Computed values

compound & symmetry & functional & result \\
\hline
tetragonal Y$_{2}$La$_{2}$Si$_{2}$O & I4/mmm & r²SCAN & shortest Y–O bond length 2.27 Å; shortest La–O bond length 2.93 Å; shortest Y–Si bond length 3.08 Å \\
monoclinic Co$_{2}$Ag$_{4}$F$_{9}$ & C2/c & r2SCAN+U & shortest Co–F bond length 1.95 Å; shortest Ag–F bond length 2.30 Å \\
triclinic AuBiRb$_{2}$Cl$_{6}$ & P1 & r2SCAN+rVV10 & shortest Au–Cl bond length 2.28 Å; shortest Bi–Cl bond length 2.57 Å; shortest Rb–Cl bond length 3.25 Å \\
Zr3RhPt2Zn3 & P-62m & r²SCAN & shortest Rh–Zn bond length 2.60 Å; shortest Pt–Zn bond length 2.67 Å; shortest Zr–Pt bond length 2.81 Å \\